Computed values

When the francium yttrium sulfide FrYS₂ (R-3m) is calculated with r2SCAN, the C44 is 24.71 GPa, the Poisson's ratio (Voigt–Reuss–Hill average) is 0.248, the aggregate compressional wave velocity V_P is 3.941 km/s, the speed of sound (shear waves, polycrystal) is 2.281 km/s and the elastic Debye temperature θ_D is 242.7 K.
We ran PBEsol on Mg3SnSe4 (I-42m) and found that its C44 is -4.80 GPa.
We ran EAM (force field) on Fe₃Co₃Ni₂ intermetallic (R-3m) and found that its C44 is 44.94 GPa and its Poisson's ratio (Voigt–Reuss–Hill average) is 0.349.
When the palladium gold tin antimonide PdAuSnSb (P3m1) is calculated with SevenNet-l3i5 (machine-learned potential), the C44 is 15.73 GPa, the Poisson's ratio (Voigt–Reuss–Hill average) is 0.415, the aggregate compressional wave velocity V_P is 3.259 km/s, the speed of sound (shear waves, polycrystal) is 1.240 km/s and the elastic Debye temperature θ_D is 148.5 K.